DFT results

At the scalar-relativistic ωB97M-V level, an isolated pair of neutral La and Hf atoms (lowest electronic state found, head-on collision, by centre-of-mass energy) (remark: not checked against measurements) shows a distance of closest approach r<sub>0</sub> at E = 1000 eV of 0.750 Å and a distance of closest approach r<sub>0</sub> at E = 3000 eV of 0.554 Å.
According to scalar-relativistic Hartree-Fock, an isolated pair of neutral Lu and Hf atoms (lowest electronic state found, head-on collision, by centre-of-mass energy) (remark: not checked against measurements; lacks spin-orbit coupling, which matters here) has a distance of closest approach r<sub>0</sub> at E = 1 eV of 2.292 Å, a distance of closest approach r<sub>0</sub> at E = 3 eV of 2.093 Å, a distance of closest approach r<sub>0</sub> at E = 10 eV of 1.779 Å, a distance of closest approach r<sub>0</sub> at E = 30 eV of 1.495 Å and a distance of closest approach r<sub>0</sub> at E = 100 eV of 1.206 Å.